- perovskite CaSnO3(010)/tetragonal PbTiO3(100) junction: r2SCAN+rVV10 with HSE06 band edges valence offset (film less substrate) -1.50 eV, conduction offset (film less substrate) -0.153 eV
- LiBr(100)/AgScSe2(10-10) junction, lattice match 3: r2SCAN+rVV10 with HSE06 band edges valence offset (film less substrate) -2.36 eV, conduction offset (film less substrate) 2.42 eV
- RbI(100)/Bi2TeO6(010) junction: r2SCAN+rVV10 with HSE06 band edges valence offset (film less substrate) 0.770 eV, conduction offset (film less substrate) 2.41 eV
- LiCl(100)/KPrO2(10-14) junction, lattice match 2: r2SCAN+rVV10 with HSE06 band edges (remark: 4f levels left out) valence offset (film less substrate) -2.01 eV, conduction offset (film less substrate) 0.857 eV